Simulation summary

Ti8Ta in I4/mmm, (110) surface, 18.4 Å film by optPBE-vdW → computed band gap Eg 0.00 eV
Cd₄SSe₂Te(100) surface in I-42m, t_film = 6.1 Å by DFT-HSE06 → computed band gap Eg 3.04 eV
CdBeZnHgTe₄ in I-4 by TASK → computed band gap Eg 1.99 eV
Li₄MgCdCo₂N₄ in Pm by DFT-HSE06 (remark: not the ground state) → computed band gap Eg 1.56 eV
SrAu₂ZnSn(100) surface in I-4m2, t_film = 6.6 Å by HISS → computed band gap Eg 0.00 eV
La₅IrGa₂(100) surface in Pbam, t_film = 7.9 Å by DFT-HSE06 → computed band gap Eg 0.00 eV
Cr2SbTe6 in P-31m, (11-20) surface, 7.0 Å film by PBEsol+DMFT (remark: not the ground state) → computed band gap Eg 0.00 eV
VPt3, (001) film, about 9 Å thick ({0001} on the underlying hexagonal axes), with Pd for the outermost Pt by DFT-HSE06 → computed band gap Eg 0.00 eV
MgZr₃Rh₄(11-20) surface in R-3m, t_film = 9.1 Å by HSE03 → computed band gap Eg 0.00 eV
YAlSi(110) surface in I4₁md, t_film = 5.7 Å by DFT-PBEsol → computed band gap Eg 0.00 eV
Ca₂PtAs₂(001) surface in C2/m, t_film = 9.6 Å by DFT-HSE06 → computed band gap Eg 0.00 eV
RbBrF₂(11-20) surface in R-3m, t_film = 6.8 Å by HSE12s → computed band gap Eg 4.88 eV
MoIr₅Al₄ in P4/mmm by BEEF-vdW → computed band gap Eg 0.00 eV
KLi₂AsBr₆(11-20) surface in R-3, t_film = 10.0 Å by DFT-r2SCAN → computed band gap Eg 2.76 eV
FePt₄Pd, (101)-cut slab, ca. 11 Å thick, outermost platinum exchanged for cobalt by DFT-PBEsol → computed band gap Eg 0.00 eV
Ni₅Si₂ in Cccm by DFT-HSE06 → computed band gap Eg 0.00 eV